Task: estimate the MACE-MPA-0 (machine-learned potential) result for monoclinic Pb2CdSnSe2S2 in Pm (3:3 superlattice).
Answer: E_form -0.5 eV per atom